First-principles data

Task: estimate the rVV10 result for FeMoSe4Cl in P4/nmm.
Answer: N(E) within ~0.4 eV of EF 0.706 states/eV per atom and highest spin magnetic moment among all atomic sites 2.913 Bohr magnetons

Task: estimate the GGA-PBEsol result for Sn2Si5C6Ge in R3m (7.5 GPa).
Answer: N(E) within ~0.4 eV of EF 0.106 states/eV per atom

Q: What does LDA+U give for the cesium lithium rhenium oxide Cs2Li4ReO6 in P-3m1?
A: The N(E) within ~0.4 eV of EF is 0.395 states/eV per atom, the spin polarization P close to the Fermi level is 36.89 % and the highest spin magnetic moment among all atomic sites is 0.379 Bohr magnetons.

Task: estimate the LDA result for Pt2Cu4Al9 in P-3m1.
Answer: N(E) within ~0.4 eV of EF 0.247 states/eV per atom

Task: estimate the r²SCAN result for the titanium vanadium nickel silicide TiVNi2Si4 in P4/mmm (P4/mmm configuration, 67% heteroatomic pairs).
Answer: N(E) within ~0.4 eV of EF 0.527 states/eV per atom and energy per atom referenced to the P4/mmm-ordered phase with 33% unlike pairs 10.59 meV per atom

Q: What does OFR2 give for Cu4Ge2Se3S3 in Pmm2 (Pmm2 configuration, 56% heteroatomic pairs)?
A: The N(E) within ~0.4 eV of EF is 0.179 states/eV per atom.

Q: What does r²SCAN give for Au8In2Bi in P-1?
A: The N(E) within ~0.4 eV of EF is 0.303 states/eV per atom.

Task: estimate the GGA-PBEsol result for the zinc vanadium manganese oxide Zn2V3MnO8 in R-3m (-1.5% (0001) biaxial strain).
Answer: N(E) within ~0.4 eV of EF 0.583 states/eV per atom, spin polarization P close to the Fermi level 53.22 %, highest spin magnetic moment among all atomic sites 3.697 Bohr magnetons, elastic strain energy 3.897 meV per atom and avg. in-plane stress (+ = tension) -3.900 GPa